crystal; symmetry; method; result
BaMg2MnH8 (barium magnesium manganese hydride); No. 164; r²SCAN; "electron DOS effective mass 5.1 m0; effective density of states in the conduction band at 300 K 2.9e+20 cm^-3; energy separation to the next conduction band of the same spin 0.49 eV; effective mass (holes) 8.4 m0; hole DOS effective mass 11 m0; hole effective density of states (Nv) at 300 K 8.8e+20 cm^-3"
CuInHfSe2S; No. 63; r²SCAN; "electron DOS effective mass 0.78 m0; effective density of states in the conduction band at 300 K 1.7e+19 cm^-3; energy offset of the second conduction band from the first 0.04 eV; effective mass (holes) 0.41 m0; hole DOS effective mass 0.48 m0; hole effective density of states (Nv) at 300 K 8.3e+18 cm^-3"
LiAg2UCl8 (lithium silver uranium chloride); No. 10; r2SCAN+rVV10; "electron DOS effective mass 16 m0; effective density of states in the conduction band at 300 K 1.7e+21 cm^-3; energy separation to the next conduction band of the same spin 0.00 eV; effective mass (holes) 8.5 m0; hole DOS effective mass 8.0 m0; hole effective density of states (Nv) at 300 K 5.6e+20 cm^-3"
Na2PdO3; C2/m; r²SCAN; "electron DOS effective mass 2.6 m0; effective density of states in the conduction band at 300 K 1.1e+20 cm^-3; energy offset of the second conduction band from the first 0.22 eV; effective mass (holes) 2.4 m0; hole DOS effective mass 4.6 m0; hole effective density of states (Nv) at 300 K 2.5e+20 cm^-3"